First-principles data

According to HSE06 ΔSCF, an O atom (bonded to 3 Al at 1.73 to 2.07 Å; 4.2 Å into the amorphous Al2O3 from the interface) in a stack of a-Al2O3 on a-In3GaZn2O8 (remark: atoms' shifts narrowly missed their lab check; one small model of the interface; includes this model's interface dipole) has a core-level O 1s binding-energy shift (relative to the mean line inside the amorphous In3GaZn2O8) of 0.37 eV.
According to r2SCAN ΔSCF, a Zn substitutional on Al (ZnAl) in alpha-aluminum oxide (R-3c, rhombohedral) (charge -1, atom: O with 3 Al at 1.81 to 1.92 Å and 1 Zn at 2.19 Å, 2.2 Å from the defect) (remark: such values missed their lab check) has a core-level O 1s binding-energy shift (relative to the perfect crystal) of -0.98 eV, an initial-state part of the O 1s shift (relative to the perfect crystal) of -0.91 eV and a final-state (screening) part of the O 1s shift (relative to the perfect crystal) of -0.07 eV.
At the r2SCAN ΔSCF on r2SCAN+rVV10 geometries level, an O atom (bonded to 2 H, and to Hf of the surface; donating an H bond to O) of intact adsorbed H2O on hydroxylated (-111) face of monoclinic-phase HfO2 bearing 2.3 terminal and 2.3 bridging OH groups per square nanometer (surface concentration Γ = 0.76 nm⁻²) (remark: not checked against measurements) shows a core-level O 1s binding-energy shift (relative to O bonded to 2 H in gaseous H2O) of -1.45 eV, an initial-state part of the O 1s shift (relative to O bonded to 2 H in gaseous H2O) of 0.95 eV and a final-state (screening) part of the O 1s shift (relative to O bonded to 2 H in gaseous H2O) of -2.40 eV.
At the HSE06 ΔSCF on r2SCAN geometries level, a Cu–vacancy defect pair (CuZn–VO) in zinc oxide (charge +1, atom: O with 4 Zn at 1.90 to 2.01 Å, 3.2 Å from the defect) (remark: such values missed their lab check) shows a core-level O 1s binding-energy shift (relative to the perfect crystal) of 0.69 eV.
At the r2SCAN ΔSCF on HSE06 geometries level, an O atom (bonded to 3 Al at 1.74 to 1.84 Å; 2.8 Å from the defect's centre; 5.1 Å into the amorphous Al2O3 from the interface at the Ga face (0001) of Al0.25Ga0.75N) at an O vacancy (charge 0; 3.2 Å into the amorphous Al2O3 from the interface at the N face (000-1) of Al0.25Ga0.75N) in a stack of Al0.25Ga0.75N(0001) with an overlayer of Al2O3 (remark: atoms' shifts narrowly missed their lab check; one small model of the interface; the glass has partly ordered) shows a core-level O 1s binding-energy shift (relative to the mean line inside the amorphous Al2O3 without the defect) of 0.11 eV.
According to r2SCAN ΔSCF, an O atom (neighbours Ga at 1.90 Å (which has 4 O), Ga at 1.91 Å (4 O), Zn at 2.11 Å (5 O), In at 2.27 Å (5 O)) in non-crystalline InGaZnO4 formed by cooling at 270 kelvin per picosecond (quenched, defect-free, sample ID 7) (remark: not checked against measurements; a learned potential made the glass) has a core-level O 1s binding-energy shift (relative to its element's mean in the defect-free film) of 0.45 eV.
According to r2SCAN ΔSCF on r2SCAN+rVV10 geometries, an O atom (in C5H7O2; bonded to C, and to Ga of the surface; one of 2 alike) of reacted acetylacetone (enol) (split into C5H7O2 (on Ga) and H (on N)) on bare GaN(10-10) (coverage 1.01 per nm²) (remark: not checked against measurements; other products may be lower) has a core-level O 1s binding-energy shift (relative to O bonded to C in gaseous Hacac) of -0.52 eV, an initial-state part of the O 1s shift (relative to O bonded to C in gaseous Hacac) of 0.96 eV and a final-state (screening) part of the O 1s shift (relative to O bonded to C in gaseous Hacac) of -1.48 eV.
According to PBEsol ΔSCF on HSE06 geometries, an O atom (bonded to 4 Hf at 2.11 to 2.59 Å; 4.5 Å from the defect's centre; 3.4 Å into the amorphous HfO2 from the interface) at an O vacancy (charge +1; spin moment 1 μB; 4.1 Å into the amorphous HfO2 from the interface) in a stack of a-HfO2 on a-Al2O3 (remark: atoms' shifts narrowly missed their lab check; one small model of the interface; the mean of any spin-split line; includes a wider rearrangement of the stack) has a core-level O 1s binding-energy shift (relative to the same atom without the defect) of 0.19 eV.
According to PBEsol ΔSCF on r2SCAN+rVV10 geometries, an O atom (bonded to O, and to Si of the surface; one of 2 alike) of intact adsorbed O3 on Si0.5Ge0.5(100)-(2×1), with one H on each dimer atom (coverage 0.82 per nm²) (remark: not checked against measurements; one random arrangement of the alloy; at best metastable, as a reacted form is lower; a bond of the surface opens; less sure, as electrons probably drifted into a level that the hole pulls down) has a core-level O 1s binding-energy shift (relative to O bonded to O in gaseous O3) of -4.72 eV.
At the HSE06 ΔSCF on r2SCAN+rVV10 geometries level, an O atom (bonded to C and Hf; one of 3 alike) of intact adsorbed Hf(OMe)4 on amorphous SiO2 with 4.1 Si-CH3 groups/nm² (surface concentration Γ = 0.69 nm⁻²) (remark: not checked against measurements; one small patch, and a learned potential made the glass) shows a core-level O 1s binding-energy shift (relative to O bonded to C and Hf in gaseous Hf(OMe)4) of -0.43 eV.
According to r2SCAN ΔSCF, an O atom (neighbours Zn at 2.01 Å (which has 4 O), In at 2.17 Å (5 O), In at 2.19 Å (5 O), In at 2.42 Å (5 O); 2.49 Å from the defect) at an O vacancy holding two H (charge 0; as two H on metals; the missing O was bonded to 2 In and 2 Zn; nearest metals Zn at 2.0 Å, In at 2.1 Å, In at 2.2 Å, Zn at 2.5 Å and Zn at 3.4 Å) in non-crystalline In–Ga–Zn oxide with [In]:[Ga]:[Zn] = 2:1:1 (remark: not checked against measurements; a learned potential made the glass) has a core-level O 1s binding-energy shift (relative to its element's mean in the defect-free film) of -0.21 eV.
At the r2SCAN ΔSCF on HSE06 geometries level, an O atom (bonded to 2 Si at 1.61 to 1.62 Å with an angle of 160°; at the interface) in a stack of SiO2/Si0.25Ge0.75(001) stack (unstrained substrate) (remark: atoms' shifts narrowly missed their lab check; one small model of the interface; the alloy is an ordered stand-in) shows a core-level O 1s binding-energy shift (relative to the mean line inside the amorphous SiO2) of -1.13 eV.